NbC [Fm$\bar{3}$m], V_C–N complex / RPBE on rescaled r2SCAN geometries (remark: not checked against measurements) / log10 of the vacancy concentration per host atom required to trap 50% of the N at 100 °C -60.3 / log10 of the vacancy concentration per host atom required to trap 50% of the N at 400 °C -32.9 / log10 of the vacancy concentration per host atom required to trap 50% of the N at 800 °C -20.3
HfB$_2$ [P6/mmm], V_B–N complex / PBEsol on rescaled r2SCAN geometries (remark: not checked against measurements) / log10 of the vacancy concentration per host atom required to trap 50% of the N at 100 °C -43.5 / log10 of the vacancy concentration per host atom required to trap 50% of the N at 400 °C -24.4 / log10 of the vacancy concentration per host atom required to trap 50% of the N at 800 °C -15.6